## yttrium niobium carbide Y$_2$Nb$_2$C$_3$ [C2/m]
DFT-HSE06 results
remark: doubtful: it includes the strain energy of another functional's geometry
formation energy: -0.58 eV/atom

## MgY$_3$Ir$_3$Zn$_2$ intermetallic [Amm2]
DFT-r2SCAN results
formation energy: -0.73 eV/atom

## Ag$_3$RhPt$_5$ intermetallic [Fmm2]
PET-OMAD-S (machine-learned potential) results
formation energy: 0.10 eV/atom

## Ti3Mo2Co [P4/mmm]
MACE-MPA-0 (machine-learned potential) results
formation energy: -0.19 eV/atom

## Li3NbO4 [Pmn21]
DFT (LDA) results
remark: doubtful: it includes the strain energy of another functional's geometry
formation energy: -2.68 eV/atom

## Hf3Fe2In [P4/mmm]
r²SCAN+rVV10 results
formation energy: -0.14 eV/atom

## MgAlInSnO$_6$ [R3]
DFT-HSE06 results
formation energy: -2.27 eV/atom

## Lu4S5O3 [Cm]
DFT-PBEsol results
formation energy: -2.12 eV/atom